First-principles data

## monoclinic Ga4Al4N2As5P (space group #8)
RPBE results
remark: doubtful: it includes the strain energy of another functional's geometry
enthalpy of mixing ΔH_mix from the Cm end members Ga2Al2NP3 and Ga2Al2NAs3: 11.44 meV atom⁻¹

## monoclinic Ga2Al2NAs2P (space group #8)
GFN1-xTB (tight binding) results
enthalpy of mixing ΔH_mix from the Cm end members Ga2Al2NP3 and Ga2Al2NAs3: -10.05 meV atom⁻¹